trigonal CdSiCS in P3m1 by r2SCAN meta-GGA => hole effective mass (harmonic mean over directions) 0.479 mₑ
MgZnSSe in P3m1, +1.2% biaxial strain in the (0001) plane by GGA-PBE => calculated band gap 2.01 eV
hexagonal LaCeAl2Sn2 in P-6m2 by GGA-PBEsol => formation energy -0.53 eV atom⁻¹
tetragonal Rb2KMn2F7 in I4/mmm by PBE+U => net spin moment 0.00 μB/atom
In3AlO6 in R3, -1% biaxial strain in the (10-10) plane by SevenNet-0 (machine-learned potential) => atomic volume 11.9 Å³/atom
monoclinic Pb3SeTe2 in C2/c by MACE-MPA-0 (machine-learned potential) => atomic volume 33.7 Å³/atom
trigonal ScCu2GaO4 in P-3m1 by MACE-MPA-0 (machine-learned potential) => G_VRH 45.51 GPa, Young's modulus (Voigt–Reuss–Hill average) 122.3 GPa, elastic tensor component C11 184.9 GPa, elastic tensor component C12 76.51 GPa, elastic tensor component C13 89.39 GPa, elastic tensor component C33 347.1 GPa
C54-titanium disilicide, biaxially strained by -1.5% in the (010) plane by SevenNet-l3i5 (machine-learned potential) => E_strained − E_unstrained 7.412 meV/atom, average in-plane normal stress (+ tensile, − compressive) -5.774 GPa